First-principles data

According to r2SCAN+D3(BJ)-ATM, an In dopant on a Zn site (next to 4 S) in Zn₃S₂Se (No. 119) (1-in-15 replacement) has a net spin magnetisation per cell of 0.926 μB and a maximum spin magnetic moment on a single atom of 0.232 μB.
According to r2SCAN+SOC, a S dopant on a Se site (site 1 of 2) in ScSe (No. 194) (1-in-16 replacement) has a density of states within about 0.4 eV of the Fermi energy of 0.462 states/eV per atom.
According to DFT-r2SCAN, a (101̄0) slab of Sr₂MgS₃ (No. 164) (t_film = 7.0 Å) has an ionisation energy of 4.91 eV.
According to vdW-DF-C09, La₅Ga₂ (No. 15) has a density of states within about 0.4 eV of the Fermi energy of 1.198 states/eV per atom.